First-principles data

| Crystal | Symmetry | Case | Theory | Remark | Result |
|---|---|---|---|---|---|
| orthorhombic TaPt2Pd(100) surface | Pmmn, #59 | 13.6-Å-thick slab | r2SCAN+SOC | - | calculated band gap 0.00 eV |
| monoclinic ordered In0.4Ga0.2Al0.4As(100) surface | C2, #5 | 13.9-Å-thick slab | DFT (PBEsol) | - | electron affinity 3.85 eV |
| trigonal Zr6CoSe2 | P31m, #157 | point defect Co(Zr)[0] (14-fold site), 27-atom cell, chemical potentials of the pure elements | HSE06 hybrid DFT | doubtful: it includes the strain energy of another functional's geometry | defect formation energy 0.25 eV |
| tetragonal La2FeAlO6 | I4/m, #87 | - | DFT (PBEsol) | not the ground state | lattice constant a 5.412 Å; lattice constant c 7.756 Å |